Within r²SCAN + T-matrix and Boltzmann transport, an aluminum atom occupying a carbon lattice site in 4H-silicon carbide (P6₃mc) (4H polytype, hexagonal (h) C site, charge +4, 1 unpaired electron, Al relaxed off the site, like an interstitial beside a vacancy, no free-carrier scattering, averaged over directions) (remark: this method missed its lab check on dopants that give free carriers; the defect's scattering is probably a little low; leaves out scattering by the defect's spin or reorientation; rough, as its electronic state depends on the k-points) is found to have a lattice thermal conductivity at 300 K (1e17 defects/cm³) of 425 W/(m K), a lattice thermal conductivity at 300 K (1e18 defects/cm³) of 398 W/(m K), a lattice thermal conductivity at 300 K (1e19 defects/cm³) of 283 W/(m K) and a lattice thermal conductivity at 300 K (1e20 defects/cm³) of 127 W/(m K).